Calculated properties

1. Ba3PbCu4Te8 in I4mm: MACE-MPA-0 (machine-learned potential) formation energy per atom -0.75 eV atom⁻¹
2. MgTi2Pd9 in #123: r²SCAN average DOS within approximately ±0.4 eV of the Fermi level 0.567 states/eV per atom